According to HSE06 on r2SCAN geometries, an O atom (bonded to 3 Ga; 3.65 Å from the defect) at interstitial H (charge +1; as a hydroxyl; nearest metals Zn at 2.3 Å, Ga at 2.3 Å, Zn at 2.4 Å, Ga at 2.6 Å and Ga at 2.6 Å) in amorphous Ga-Zn-O with Ga:Zn = 1:1 (remark: such values missed their lab check; a learned potential made the glass) has a ¹⁷O quadrupole coupling C_Q (eQV_zz/h) of 6.28 MHz. At the HSE06-D3(BJ)//r2SCAN+rVV10 level, the reaction O-H* + Zr(NMe2)4 → O-Zr(NMe2)3* + HNMe2 (first ligand exchange) on Ge(100)-(2×1) with OH-Ge-Ge-H dimers, all oriented the same way along the row (1.28 nm² supercell) (remark: r2SCAN+rVV10 missed its lab check on barriers; no saddle was found; the barrier from the intact adsorbed state is unknown) shows an overall activation energy, largest rise from any state to a later one, with desorption included of 0.88 eV. At the LAK on r2SCAN geometries level, an In atom (bonded to 5 O and 1 H; to 5 O without the defect; 2.08 Å from the defect) at an O vacancy holding one H (charge +1; as H on metal; the missing O was bonded to 2 In and 1 Ga; nearest metals Ga at 1.9 Å, In at 2.1 Å, In at 2.7 Å, In at 3.3 Å and In at 3.5 Å) in amorphous In-Ga-O with In:Ga = 2:1 (remark: such values missed their lab check, which had only other elements; a learned potential made the glass; the sign means little, as η is near 1) shows a ¹¹⁵In nuclear quadrupole coupling constant (C_Q) of 296 MHz. At the PBEsol (partly with r2SCAN force constants) + T-matrix and Boltzmann transport level, the point defect Fᵢ in α-gallium sesquioxide (q = -1, defect density 1×10²⁰ cm⁻³, without phonon-carrier scattering) (remark: the same calculation in r2SCAN missed its lab check on dopants that give free carriers; the defect's scattering is probably a little low) shows a mean phonon scattering rate at 1.5 THz due solely to defect-induced IFC changes of 0.69 ns⁻¹, a mean phonon scattering rate at 2 THz due solely to defect-induced IFC changes of 2.1 ns⁻¹, a mean phonon scattering rate at 3 THz due solely to defect-induced IFC changes of 14 ns⁻¹, a mean phonon scattering rate at 4 THz due solely to defect-induced IFC changes of 52 ns⁻¹, a mean phonon scattering rate at 6 THz due solely to defect-induced IFC changes of 64 ns⁻¹ and a mean phonon scattering rate at 8 THz due solely to defect-induced IFC changes of 110 ns⁻¹. According to r2SCAN on r2SCAN+rVV10 geometries, a slab model of the tetragonal ZrO₂ (101) surface (P42/nmc, free-standing, 6 cation layers) (indexed on a 3.6 × 3.6 × 5.2 Å cell, with 2 H2O taken up on each face, doped with 1 La for Zr and 1 interstitial H per 45 Å² cell, dopants in the second cation layer) (remark: not checked against measurements; sensitive to the arrangement of H) has a vacuum-level step change ΔΔE_vac (doped minus undoped, dopant side minus opposite side) of 0.04 eV. According to r2SCAN on r2SCAN+rVV10 geometries, the reaction La-O + HBr → La-Br + H-O of one molecule with one La-O bond in amorphous-phase La₂O₃ (min. found across such bonds) (remark: the same calculation in r2SCAN+rVV10 missed its lab check on reaction energies; a learned potential made the glass; the search is unsure in glasses with a metal; the attacked bond doesn't fully break) has an overall reaction energy from the free gas molecule and guest-free glass to the product (negative if downhill) of -2.45 eV. According to ωB97M-V/SMD//B3LYP-D4, the aqueous cleavage of the Al-N bond of AlCl2(H2O)-NHAl(OH)2(H2O) (a cluster model of AlN) by H2O2 (keeping its O-O bond) (3 further explicit waters, etchant at 1 mol/L, a path on which the metal first binds the new group) (remark: this method missed its lab check; the metal has fewer neighbors than in many solids, so may react far more easily than its film; the metal may hold too few waters; ωB97M-V's barriers on metals are below measured ones; forms with a further bridge, which can be much lower, were left out) has a gas-phase electronic term ΔE‡_gas of the Gibbs energy of activation at 25 °C of 78.7 kJ/mol, a continuum solvation contribution to ΔG‡ at 25 °C of -2.4 kJ/mol, a ΔZPE‡ at 25 °C of -1.5 kJ/mol, a ΔH_therm contribution to ΔG‡(25 °C) of -1.6 kJ/mol and a −TΔS‡ at 25 °C of 3.8 kJ/mol. At the DFT-r2SCAN level, BP (F-43m) with O on 6.25% of the P sites (2.7×10²¹ cm⁻³) (periodic array of neutral dopants, at the undoped r2SCAN lattice, site symmetry 3m) (remark: not checked against measurements) shows an average bond length around O of 1.911 Å, a smallest first-neighbour distance around oxygen of 1.659 Å, a longest bond distance from O to its first coordination shell of 2.666 Å, a displacement of the O atom from its ideal lattice site of 0.44 Å, a total moment μ_tot per dopant of 1 μ_B and an average bond length of the replaced host atom before doping of 1.964 Å.